Computed values

1. hydroxylated α-cristobalite SiO2(101) (single silanols, 4.9 OH/nm²), O atom (in CH4InO; bonded to H and In; accepting an H bond from O) of the adsorbed product of the step O-InMe2* + H2O → O-InMe(OH)* + CH4 (earlier: InMe3 binds at O-H and loses Me as CH4), coverage 0.61 per nm²: PBEsol ΔSCF on r2SCAN+rVV10 geometries (remark: its lab check passed, but had no case like this; the product may have lower forms) O 1s XPS binding energy referred to the vacuum level of the surface before adsorption and calibrated to a single measured peak 537.43 eV, O 1s relative binding energy (substrate line set to zero) -0.51 eV